DFT results

PET-OMat-S (machine-learned potential) gives TiZr2MoB8 in Pmmm a lowest Γ-point phonon frequency excluding acoustic modes (imaginary reported as negative) of 175.0 cm^-1.
r²SCAN gives Ru₂BiKO₆ in P4/mmm, no. 123 a DOS near EF (about ±0.2 eV) of 0.470 states/eV per atom.
non-SCC DFTB (tight binding) gives SiO₂ in Pna2₁, no. 33 (shear strain of +2.25% between the [100] and [010] directions) a strain energy per atom of 0.576 meV per atom and a shear stress component of 0.594 GPa.
MACE-MPA-0 (machine-learned potential) gives HfGeO4 in Cmmm (remark: without LO-TO splitting) a top zone-centre optical mode of 763 cm^-1.
MACE-MPA-0 (machine-learned potential) gives MgZn3O4 in P3m1 a K0 of 128 GPa.
GGA-PBEsol gives SiGe in I-4m2, no. 119 a ΔHf of 0.02 eV atom⁻¹.
GGA-PBE gives TaLuO₄ in P-4m2, no. 115 (remark: doubtful) an electron effective mass of 0.69 m₀.
SevenNet-0 (machine-learned potential) predicts that Ta₂NaKO₆ in P4/mmm, no. 123 (+2.4% (110) biaxial strain) has a strain energy per atom of 15.82 meV per atom and a mean in-plane stress (negative in compression) of 7.999 GPa.
PBE+D3(BJ) predicts that CaC2-type BaO₂ (+1.6% (100) biaxial strain) has a calculated energy band gap of 2.33 eV.
PBE+D3(BJ) gives WMoS3Se in P3m1 (-1.6% biaxial strain in the (0001) plane) a perpendicular strain ε⊥ along the (0001) normal of 0.564 %.
PET-OMat-S (machine-learned potential) gives RuMnVTi in P4mm, no. 99 a C44 of 72.20 GPa, a Poisson's ratio νH in the Hill approximation of 0.297, a longitudinal wave velocity of the polycrystalline aggregate of 6.544 km s⁻¹, a polycrystalline shear wave velocity of 3.516 km s⁻¹ and a Debye temperature (elastic) of 493.5 K.
PBE0@PBE gives Au₂AsPO₈ in C2, no. 5 a calculated energy band gap of 4.24 eV.
r2SCAN+rVV10 gives Ni in Fm-3m, no. 225 a Debye temperature (elastic) of 520.6 K. When Ni (Fm-3m) is measured, the Debye temperature is 456 K (bulk).
r²SCAN predicts that W₃Ta₂N₅ in Cm, no. 8 (+3% (010) biaxial strain) has a DOS near EF (about ±0.2 eV) of 0.440 states/eV per atom and a mean in-plane stress (negative in compression) of 21.66 GPa.
RPBE+D3 predicts that hawleyite (CdS) (-1.5% (111) biaxial strain) has an electron effective mass of 0.14 m₀. Experiment gives unstrained CdS (P63mc) an electron mass of 0.2 m_e (300 K).
MACE-MPA-0 (machine-learned potential) gives V₂CrNbTa₂C₄ in Pm, no. 6 a ΔHf of -0.46 eV atom⁻¹.